DFT results

PBEsol gives Zr at the coincidence interface of Mo(110) with TiN(001) (one solute atom per 0.84 nm², matched at 12:10 surface cells, rotated by 26.2°, TiN strained by -1.9% and -4.1%) (remark: the same calculation in r2SCAN missed its lab check; an idealized interface, with no sites tried inside the TiN; the fracture surfaces are metastable) a change in Griffith work of interfacial separation per solute atom (Rice-Wang, negative if embrittling), solute on the molybdenum fracture surface of -0.39 eV.